Computed values

Task: estimate the r2SCAN+rVV10 result for monoclinic Pb2HgO2IBr (Cm).
Answer: Bader partial charge averaged over Pb sites 1.30 e, Bader partial charge averaged over Hg sites 0.86 e, Bader partial charge averaged over O sites -1.13 e, Bader partial charge averaged over I sites -0.55 e and Bader partial charge averaged over Br sites -0.65 e

Q: What does r2SCAN give for hexagonal HoGa3 (P6_3/mmc)?
A: The Bader partial charge averaged over Ho sites is 1.40 e and the Bader partial charge averaged over Ga sites is -0.47 e.

Q: What does r2SCAN give for Pd3Ge (Immm)?
A: The Bader partial charge averaged over Pd sites is -0.19 e and the Bader partial charge averaged over Ge sites is 0.57 e.

Q: What does r2SCAN give for monoclinic Li3U2PuS6 (C2/m)?
A: The Bader partial charge averaged over Li sites is 0.91 e, the Bader partial charge averaged over U sites is 1.93 e, the Bader partial charge averaged over Pu sites is 1.68 e and the Bader partial charge averaged over S sites is -1.38 e.

Task: estimate the r2SCAN result for SrWON2 (P1).
Answer: Bader partial charge averaged over Sr sites 1.59 e, Bader partial charge averaged over W sites 2.68 e, Bader partial charge averaged over O sites -1.32 e and Bader partial charge averaged over N sites -1.47 e

Task: estimate the r2SCAN+rVV10 result for monoclinic Y4Se3S2 (C2/m).
Answer: Bader partial charge averaged over Y sites 1.84 e, Bader partial charge averaged over Se sites -1.51 e and Bader partial charge averaged over S sites -1.42 e

Task: estimate the r2SCAN result for tetragonal MgFeSn4 (I4/mcm).
Answer: Bader partial charge averaged over Mg sites 1.56 e, Bader partial charge averaged over Fe sites -0.25 e and Bader partial charge averaged over Sn sites -0.33 e

Task: estimate the r2SCAN result for monoclinic NaCaZnScSi4O12 (C2).
Answer: Bader partial charge averaged over Na sites 0.89 e, Bader partial charge averaged over Ca sites 1.64 e, Bader partial charge averaged over Zn sites 1.42 e, Bader partial charge averaged over Sc sites 2.16 e, Bader partial charge averaged over Si sites 3.32 e and Bader partial charge averaged over O sites -1.62 e

Q: What does r2SCAN+rVV10 give for tetragonal In3Te (I4/mmm)?
A: The Bader partial charge averaged over In sites is 0.26 e and the Bader partial charge averaged over Te sites is -0.77 e.

Q: What does r2SCAN give for orthorhombic Ag3Sn (Cmcm)?
A: The Bader partial charge averaged over Ag sites is -0.08 e and the Bader partial charge averaged over Sn sites is 0.25 e.

Task: estimate the r2SCAN result for YBi12O20 (I23).
Answer: Bader partial charge averaged over Y sites 2.17 e, Bader partial charge averaged over Bi sites 1.89 e and Bader partial charge averaged over O sites -1.24 e

Task: estimate the r2SCAN result for triclinic La3RuPd (P-1).
Answer: Bader partial charge averaged over La sites 1.01 e, Bader partial charge averaged over Ru sites -1.58 e and Bader partial charge averaged over Pd sites -1.44 e

Q: What does r2SCAN give for monoclinic Na2MgPaS4 (P2/m)?
A: The Bader partial charge averaged over Na sites is 0.86 e, the Bader partial charge averaged over Mg sites is 1.71 e, the Bader partial charge averaged over Pa sites is 2.19 e and the Bader partial charge averaged over S sites is -1.41 e.

Q: What does r2SCAN give for hexagonal TiRhSi (P-62m)?
A: The Bader partial charge averaged over Ti sites is 1.47 e, the Bader partial charge averaged over Rh sites is -1.22 e and the Bader partial charge averaged over Si sites is -0.25 e.

Q: What does r2SCAN+rVV10 give for IrTe6Br3 (R-3c)?
A: The Bader partial charge averaged over Ir sites is -0.32 e, the Bader partial charge averaged over Te sites is 0.30 e and the Bader partial charge averaged over Br sites is -0.49 e.

Q: What does r2SCAN give for Sc6NiPt5 (Cmmm)?
A: The Bader partial charge averaged over Sc sites is 1.65 e, the Bader partial charge averaged over Ni sites is -1.03 e and the Bader partial charge averaged over Pt sites is -1.78 e.

Q: What does r2SCAN give for monoclinic K2PtRh2O6 (C2/m)?
A: The Bader partial charge averaged over K sites is 0.86 e, the Bader partial charge averaged over Pt sites is 1.51 e, the Bader partial charge averaged over Rh sites is 1.32 e and the Bader partial charge averaged over O sites is -0.98 e.

Q: What does r2SCAN+U give for hexagonal KBe3VF9 (P-6c2)?
A: The Bader partial charge averaged over K sites is 0.93 e, the Bader partial charge averaged over Be sites is 1.79 e, the Bader partial charge averaged over V sites is 1.65 e and the Bader partial charge averaged over F sites is -0.88 e.

Task: estimate the r2SCAN result for cubic CoAl12 (Im-3).
Answer: Bader partial charge averaged over Co sites -2.72 e and Bader partial charge averaged over Al sites 0.23 e

Task: estimate the r2SCAN result for orthorhombic SrRhPtAl5 (Imm2).
Answer: Bader partial charge averaged over Sr sites 1.37 e, Bader partial charge averaged over Rh sites -4.05 e, Bader partial charge averaged over Pt sites -4.17 e and Bader partial charge averaged over Al sites 1.37 e

Task: estimate the r2SCAN result for rhombohedral AgBi2PtO6 (R3).
Answer: Bader partial charge averaged over Ag sites 0.69 e, Bader partial charge averaged over Bi sites 2.03 e, Bader partial charge averaged over Pt sites 1.64 e and Bader partial charge averaged over O sites -1.06 e

Q: What does r2SCAN give for Au4AlSn (C2/m)?
A: The Bader partial charge averaged over Au sites is -0.67 e, the Bader partial charge averaged over Al sites is 1.88 e and the Bader partial charge averaged over Sn sites is 0.79 e.

Q: What does r2SCAN give for cubic EuMgNiH4 (P2_13)?
A: The Bader partial charge averaged over Eu sites is 1.42 e, the Bader partial charge averaged over Mg sites is 1.61 e, the Bader partial charge averaged over Ni sites is -0.53 e and the Bader partial charge averaged over H sites is -0.63 e.

Task: estimate the r2SCAN+U+rVV10 result for Mn(NH2SO3)2·4H2O (P21/c).
Answer: Bader partial charge averaged over N sites -1.35 e, Bader partial charge averaged over H sites 0.58 e, Bader partial charge averaged over Mn sites 1.63 e, Bader partial charge averaged over S sites 3.87 e and Bader partial charge averaged over O sites -1.36 e